Calculated properties

formula  space group  system  functional  result
tetragonal Ba3GaO5  I4/mcm, #140  -  DFT-r2SCAN  E_form -2.52 eV per atom
hexagonal BaSr2Y6O12  P-6, #174  -  DFT-r2SCAN  calculated density 5.47 g/cm³; ΔE vs. competing phases 16 meV atom⁻¹; atomization energy per atom 6.66 eV per atom
cubic GaAl3Sb4  P-43m, #215  -  HSEsol  computed direct band gap 1.29 eV; computed Eg (with SOC) 0.86 eV; calculated density 4.63 g/cm³; ΔE vs. competing phases 3 meV atom⁻¹
tetragonal In2GeS  I-42d, #122  -  DFT-r2SCAN  average volume per atom 27.8 Å^3/atom
monoclinic Cd2ZnS3  Cc, #9  -  r2SCAN+rVV10  net magnetic moment μ 0.00 μB per atom
CaZrAs2  I41/amd  -  DFT-r2SCAN  average volume per atom 22.8 Å^3/atom
Ni2Mn3O8  C2/m  temperature: 300  Boltzmann equation in the hybrid HSE06  mean ratio of phonon linewidth to phonon frequency at 300 K from the Boltzmann equation with HSE06 force constants 0.90 %; proportion of lattice thermal conductivity due to interband phonon tunnelling at 300 K (Boltzmann transport, HSE06) 1.00 %
K3V3O8  P-3m1  gap: own, wavelength: 589, thickness: 500  r2SCAN+U with independent particles and r2SCAN+U's gap, at long wavelengths  index of refraction n(λ → ∞) at the independent-particle level 2.116; Δn(ω→0) in the IPA 0.010